{"formula": "ReSeTe", "sg": "P-6m2, No. 187", "xc": "PBE", "electronic density of states near the Fermi level (within about 0.2 eV) [states/eV per atom]": 0.831, "degree of spin polarisation around E_F [%]": 15.96, "highest spin moment of any atom [μ_B]": 0.601}